First-principles data

- clean Pt(111), ordered monolayer of the carboxylic acid C5H10O2 (R-COOH → RCOO* + ½ H2, R = butyl), 5 × 10¹⁴ molecules/cm², 1 per cell: optB88-vdW on rev-vdW-DF2 geometries (remark: not checked against measurements; noisy by about 0.05 eV) substrate work function before coating 5.99 eV
- amorphous indium gallium zinc oxide with an atomic ratio of In:Ga:Zn = 1:2:1, H atom (neighbours Ga at 1.59 Å (which has 4 O), Zn at 1.93 Å (3 O); nearest O at 2.69 and 2.77 Å) at an O vacancy holding one H (charge -1; as H on metal; the missing O was bonded to 1 In, 1 Ga and 1 Zn; nearest metals In at 1.6 Å, Zn at 1.9 Å, Ga at 2.1 Å, Ga at 3.1 Å and Ga at 3.3 Å): HSE06 on r2SCAN geometries (remark: such values missed their lab check, which had only other elements; a learned potential made the glass; it may ionize in a larger cell; metals trap two of the electrons, and in HSE06 such forms are almost never as stable as charge +1; includes a lasting rearrangement of the glass) C_Q (e²qQ/h) of ²H 0.074 MHz, η (EFG) 0.19
- O vacancy in the vicinity of the a-Al2O3/a-ZrO2 interface, layer: amorphous Al2O3, distance from interface 1: 5.2 Å, bonded atoms: 3 Al: TASK (remark: one site in one model; a metastable level in HSE06; a nearby site is lower; a lower state of another sort isn't counted; a lower structure may be missing; the same calculation in HSE06 missed its lab check) (+2/+1) charge transition level above the VBM of amorphous ZrO2 2.35 eV
- H3PO4-assisted hydrolysis of the Ge–Si bond in the SiGe cluster model GeH(SiH3)(OH)-SiH3 in aqueous solution, direct mechanism with no adduct intermediate, 3 additional explicit waters, etchant concentration 1 mol/L: r2SCAN-D4/SMD//B3LYP-D4 (remark: this method missed its lab check) free energy of the pre-reaction complex with respect to the isolated reactants at 25 °C 19.1 kJ mol⁻¹, free energy of activation for the first step (Ge–O bond formation with Ge–Si bond scission and H transfer) measured from the separated reactants at 25 °C 161.4 kJ mol⁻¹, free energy of the first intermediate with respect to the isolated reactants, bond cleaved and a new group attached to the central atom, 25 °C 155.6 kJ mol⁻¹, ΔG(IM2) relative to isolated reactants (bond cleaved, new group on central atom, T = 25 °C) 158.5 kJ mol⁻¹, product-complex free energy at 25 °C, referenced to the free reactants -7.8 kJ mol⁻¹
- Si-Ge bond oxidation by H2O2 + HCl in water (SiGe, cluster model SiH3-GeH3), concerted oxidation pathway, 3 extra explicit waters, 1 mol L⁻¹ pre-associated etchant: LC-ωPBE-D3(BJ)/SMD//B3LYP-D4 (remark: this method missed its lab check) free energy of the pre-reaction complex with respect to the isolated reactants at 25 °C 29.2 kJ mol⁻¹, activation Gibbs energy ΔG‡ with respect to separated reactants, Si–O and Ge–O bonds forming, Si–Ge and O–O bonds breaking, 2 H transfers, 25 °C 147.6 kJ mol⁻¹, product-complex free energy at 25 °C, referenced to the free reactants -408.4 kJ mol⁻¹
- a-La2Si2O7, reaction Si-O + CH3OH → Si-OCH3 + H-O of one molecule with one Si-O bond, at one 1.63 Å bond picked for a low transition state and for a low product, with the attacked Si bonded to 4 O, and the leaving O to 1 Si and 2 La at angles of 100° and 130° to the bond: PBE0-D3(BJ) on r2SCAN+rVV10 geometries (remark: barely checked against measurements; a learned potential made the glass; other bonds change too; probably about 0.2 eV too low, to judge by coupled cluster on molecules; the search is unsure in glasses with a metal; the highest of 2 saddles; includes a lasting rearrangement of the glass) transition state energy E_TS (referenced to the free gas and pristine glass) 0.09 eV
- bixbyite In2O3 in Ia-3, no. 206, Rh incorporated on the In sublattice, In site, CN = 6 (O), d_avg = 2.18 Å, M = 1 μB (q = +1), 0 μB (q = 0): HISS (remark: such values missed their lab check) ΔE_rel at q = +1, initial geometry q = 0 0.75 eV, HR factor, q = +1, starting at the q = 0 geometry 13, effective vibrational energy ħΩ of the charge +1 state along the +1/0 configuration coordinate 51 meV, ΔE_rel at q = 0, initial geometry q = +1 0.79 eV, HR factor, q = 0, starting at the q = +1 geometry 15, effective vibrational energy ħΩ of the charge 0 state along the +1/0 configuration coordinate 50 meV
- subsurface interstitial N under the Ni/Si-terminated NiSi(010) surface, axes b < a < c, 1.7 N atoms/nm², most stable site 2.15 to 4.3 Å deep: BEEF-vdW on rescaled rev-vdW-DF2 geometries (remark: the same calculation in rev-vdW-DF2 missed its lab check on pure metals; run without spin, though it may be magnetic) E_abs(N) vs. NH3(g) − 3/2 H2(g) (exothermic if < 0) 2.61 eV, energy relative to adsorbed N 2.69 eV
- sapphire (Al2O3), Zr incorporated on the Al sublattice paired with Zr incorporated on the Al sublattice, most stable geometry for each charge state: DD-r2SCAN (remark: the supercell may bias an open shell's anisotropy; not checked against measurements) change in formation energy per unit tensile biaxial strain in the (001) plane for charge state -1 with the Fermi level at the valence band maximum -754 meV/%, minimum ∂E_form/∂ε over orientations, uniaxial tension along [100] with lateral relaxation, charge state -1, Fermi level at E_v -313 meV/%, formation energy change per unit tensile strain under [100] uniaxial stress, highest value over orientations, q = -1, E_F at the valence band maximum -239 meV/%
- rock salt PbSe, As in an interstitial position, μ_i = μ_i(pure element) for every species: HSE06 hybrid DFT (remark: a lower state may be missing; not checked against measurements) defect formation energy at mid-gap 2.66 eV, thermodynamically stable charge state at E_F = E_VBM + E_g/2 1 e, formation energy in the +3 charge state with the Fermi level at the valence band maximum 1.90 eV, formation energy in the +1 charge state with the Fermi level at the valence band maximum 2.30 eV, formation energy in the -1 charge state with the Fermi level at the valence band maximum 3.13 eV
- CH3OH(ads) → CH2OH(ads) + H(ads) on Ru(10-15) at an O precoverage of 8.9 nm⁻², in-plane cell area 1.35 nm²: optB88-vdW//rev-vdW-DF2 (remark: the same calculation in rev-vdW-DF2 missed its lab check on clean surfaces' barriers; the layer rearranges into a higher form than its reference, and a lower one may exist; the search may have missed a lower arrangement of the layer; any barrier to entering the layer is left out) transition-state level on the energy profile, with the gas-phase reactant as zero -0.18 eV
- monoclinic HfO2, Mg incorporated on the Hf sublattice paired with N incorporated on the O sublattice, charge 0, spin 1/2, on the O site with 3 Hf at a mean 2.08 Å, about C1 symmetry, nucleus: O with 3 Hf at 2.14 to 2.18 Å and 1 Mg at 2.29 Å, 2.67 Å from the atom with the most spin: HSE06 hybrid DFT isotropic hyperfine parameter a for ¹⁷O -7.26 MHz, A_dip(¹⁷O) (A∥ = A_iso + 2A_dip) -3.34 MHz, atomic spin population (Voronoi partitioning) 0.019 electrons, s-projected spin magnetization within the atom's PAW sphere 0.001 electrons, N_p↑ − N_p↓ in the atom's PAW sphere 0.015 electrons
- α-cristobalite SiO2(101) with 4.9 single silanols per nm², reaction O-H* + GeCl4 + H2O → O-GeCl3* + HCl + H2O (first ligand exchange), 1.63 nm² cell: rev-vdW-DF2//r2SCAN+rVV10 (remark: not checked against measurements) E_coads of both molecules prior to reaction, negative for binding -1.15 eV, final-state energy with the by-product desorbed, referenced to the isolated reactants 0.15 eV, energy of the separated products relative to the separated reactants for the best site identified 0.05 eV, ΔE (separated reactants → adsorbed products, before desorption) -0.54 eV, desorption energy of both gaseous products 0.69 eV
- cubic diamond (C), substitutional Ga impurity, charge +1, spin 1, about C3v symmetry, nucleus: C with 3 C at 1.51 Å and 1 Ga at 1.76 Å, 2.95 Å from the atom with the most spin: DD-PBE0 on HSE06 geometries (remark: probably depends on the cell's size) ¹³C isotropic hyperfine parameter a_iso -3.67 MHz, dipolar part of the ¹³C hyperfine interaction, (A∥ − A_iso)/2 -0.64 MHz, atomic spin population (Voronoi partitioning) 0.009 electrons
- TiC in Fm-3m, no. 225, Pd incorporated on the C sublattice, rich limits from the elemental reference phases or the onset of spontaneous vacancy formation, neglecting secondary compound phases: RPBE on r2SCAN geometries (remark: not checked against measurements) dissolution energy of Pd from bulk Pd (Ti-rich) 3.75 eV, dissolution energy of Pd from bulk Pd (C-rich) 4.25 eV
- SiF3-SiH3 + OH⁻ + N(CH3)4⁺ (aqueous Si–Si cleavage, Si cluster model), associative mechanism, 3 additional explicit waters, preformed etchant complex at 1 mol/L: ωB97M-V/SMD//B3LYP-D4 (remark: this method missed its lab check) free energy of the pre-reaction complex with respect to the isolated reactants at 25 °C 28.1 kJ mol⁻¹, Gibbs energy change from the separated reactants to the first intermediate (adduct) at 25 °C -77.6 kJ mol⁻¹, ΔG‡ of TS2 (Si–Si scission, 25 °C) measured from the separated reactants -2.0 kJ mol⁻¹, ΔG(IM2) relative to isolated reactants (bond cleaved, new group on central atom, T = 25 °C) -24.2 kJ mol⁻¹, ΔG(TS3, 2 H transfers) vs. separated reactants at 25 °C -12.9 kJ mol⁻¹, product-complex free energy at 25 °C, referenced to the free reactants -190.2 kJ mol⁻¹
- reaction Rh(C2H4)2(Cp)* → Rh(C2H4)2* + (Cp)* on Rh(211) precovered with 11.2 H per nm², in-plane cell area 1.78 nm²: harmonic transition-state theory on RPBE//rev-vdW-DF2 (remark: an adsorbate's ring lies on the surface, and has nearly left its metal; an adsorbed state may be short-lived; no saddle, as the path falls straight to the products; may be too fast, as any rise to the separated fragments isn't counted; the reactant is unbound in this method, so this means little) log₁₀ of the forward rate constant k_f (s⁻¹) at 200 °C 10.8, log₁₀ of the forward rate constant k_f (s⁻¹) at 300 °C 11.3, log₁₀ of the forward rate constant k_f (s⁻¹) at 400 °C 11.6
- an extra Ni atom in organosilicate glass (SiCOH) with CH2 as a quarter of its bridges, charge +1, mean over cells: r2SCAN+rVV10 on r2SCAN geometries (remark: not checked against measurements; the glass is a bond-switching model; an electronic state is unsure) overall barrier to travel 10 Å from the most stable position 0.94 eV
- O/Ir(111) at θ = 1/4 ML, fcc hollow sites, (2×2), band of the C-C stretch of CH bonded to two C and Ir (mixed with the bend of CH bonded to two C and Ir; the higher in wavenumber of 2 such; one mode per cell) at the reacting site after the step RuCp2 → Ru(C5H5)* + C5H5*, in-plane cell area of 1.0 nm²: DFT (PBEsol) (remark: the product may have lower forms) ⟨d⟩ of the stretching bonds 1.429 Å
- bond scission in SiBr2* yielding SiBr* + Br* on Si-terminated HfSi(210) (axes chosen so that b < c < a): rev-vdW-DF2 (remark: this method missed its lab check) E_TS − E_IS, with the adsorbed reactant as initial state 0.11 eV, transition-state level on the energy profile, with the gas-phase reactant as zero -2.79 eV
- amorphous In-Zn mixed oxide with a molar In-to-Zn ratio of 2:1, In atom (neighbours O at 2.08, 2.10, 2.11, 2.14 and 2.63 Å; H at 1.98 Å; nearest metal In at 3.31 Å; 1.98 Å from the defect) at an O vacancy holding two H (charge +2; as one H on metal and a hydroxyl; the missing O was bonded to 3 In and 1 Zn; nearest metals In at 2.1 Å, In at 2.1 Å, In at 2.6 Å, Zn at 2.9 Å and In at 3.2 Å): r2SCAN ΔSCF (remark: not checked against measurements; a learned potential made the glass; without the cell's charged background, about 0.2 eV higher per unit of positive charge) core-electron binding energy shift ΔCEBE of In 3d from the In mean in the defect-free film -0.18 eV
- bilayer of WSiGeN4 (N-Ge-N-W-N-Si-N from the bottom) on WSiGeN4 (N-Si-N-W-N-Ge-N from the bottom) in AbBcBbA BcCaCcB stacking, stacking notation starts at the bottom, capitals mark anions: HSE06 on r2SCAN+rVV10 geometries (remark: not checked against measurements) calculated band gap 2.06 eV
- bare (100) surface of TiN, ordered monolayer of the sulfonic acid C4H10O3S (R-SO3H → RSO3* + ½ H2, R = butyl), 4.48 × 10¹⁴ molecules/cm², 2 per cell: optB88-vdW on rev-vdW-DF2 geometries (remark: not checked against measurements) ΔE_rxn per molecule (vs uncoated surface + gas, negative if favourable) -3.20 eV
- initially bare Si(100), with buckled dimers (p(2×2)), after adsorbing 1.7 N per nm², reaction NH3(g) → N(surface) + 3/2 H2(g), 1.18 nm² cell: HSE06//r2SCAN+rVV10 (remark: r2SCAN+rVV10 missed its lab check on metals; a rebuilt layer, which a real surface needn't reach) ΔE_r averaged over coverage from 0 to this value 0.06 eV
- tetragonal BaTiO3 in P4mm, no. 99, Pb incorporated on the Ti sublattice: HSE06 hybrid DFT (remark: the perfect host is probably unstable at 0 K; this charge state isn't settled) Pb–O nearest-neighbour bond length for charge +1 2.11 Å, displacement of Pb from the lattice site in charge state +1 0.10 Å, Pb–O nearest-neighbour bond length for charge 0 2.11 Å, displacement of Pb from the lattice site in charge state 0 0.10 Å, Pb–O nearest-neighbour bond length for charge -2 2.29 Å, displacement of Pb from the lattice site in charge state -2 0.04 Å
- a shorted capacitor of polar (Pca21) Hf0.5Zr0.5O2 (001) between Nb-ended NbN(111) electrodes, 8 cation planes thick, ordered alloy, rock-salt NbN strained to fit the film, abrupt single-domain model, polarization counted from cubic fluorite: PBEsol on r2SCAN+rVV10 geometries (remark: the same calculation in r2SCAN+rVV10 missed its lab check; an electrode reconstructed; a band edge may be pinned at the Fermi level; electrons in the film probably pin an interface's barrier; includes any change in the interface's bonding) electron barrier change ΔΦ_n upon polarization switching (away from the electrode minus toward it) 0.43 eV
- AuAl2 in Fm-3m, no. 225, Si incorporated on the Au sublattice, rich limits from the elemental reference phases or the onset of spontaneous vacancy formation, neglecting secondary compound phases: r2SCAN meta-GGA (remark: not checked against measurements) dissolution energy of Si from bulk Si (Au-rich) 1.39 eV, dissolution energy of Si from bulk Si (Al-rich) -0.07 eV
- HfZrO4 in Pc, Sc on Hf's site, net spin 1 μB at charge 0 and 0 μB at charge -1: r2SCAN + one-dimensional multiphonon theory with HSE06 coupling (remark: the same atoms are lower as another defect; the host also self-traps holes; from an extrapolated curve; such values missed their lab check badly, and real capture can be far faster) σ_p (direct multiphonon, 300 K, q = -1) 8.5e-16 cm²
- amorphous In-Zn mixed oxide with a molar In-to-Zn ratio of 1:5, O atom (bonded to 1 In and 3 Zn; 2.75 Å from the defect) at interstitial H (charge -1; as H on metal; nearest metals Zn at 1.7 Å, In at 1.9 Å, In at 2.8 Å, Zn at 2.8 Å and Zn at 2.9 Å): LAK on r2SCAN geometries (remark: such values missed their lab check; a learned potential made the glass; usually not the lowest form at this charge) ¹⁷O quadrupole coupling C_Q (eQV_zz/h) -2.89 MHz
- 4H-SiC, Mg incorporated on the Si sublattice paired with F in an interstitial position, 4H polytype, charge state +1, S = 1, at the quasi-cubic Si site, approximately Cs symmetry: HSE06 hybrid DFT (remark: such values missed their lab check; not corrected for spin contamination; D's sign means little) ZFS parameter D (spin-spin only) -1661 MHz, absolute value of the rhombic ZFS parameter E (spin-spin part) 479 MHz
- amorphous indium gallium zinc oxide with an atomic ratio of In:Ga:Zn = 1:1:2, In atom (with a share of the trapped electrons; neighbours O at 2.17, 2.19, 2.25, 2.43 and 2.57 Å; nearest metal Zn at 2.69 Å; 1.89 Å from the defect) at an O vacancy (charge 0; the missing O was bonded to 2 In and 2 Zn; nearest metals Zn at 1.6 Å, In at 1.9 Å, In at 2.4 Å, Zn at 2.6 Å and Ga at 3.3 Å): r2SCAN meta-GGA (remark: such values missed their lab check, which had only other elements; a learned potential made the glass) ¹¹⁵In nuclear quadrupole coupling constant (C_Q) -132 MHz, η (EFG) 0.73
- Al0.67Sc0.33N in the flat-layer P6_3/mmc-type hexagonal structure (planarity imposed), with Ca on 4.17% and Hf on 4.17% of cation sites, zero stress, one Al28Sc16Hf2Ca2N48 special quasirandom structure (SQS): HSE06 on r2SCAN+rVV10 geometries (remark: this method missed its lab check) calculated band gap (counting any defect levels) 2.48 eV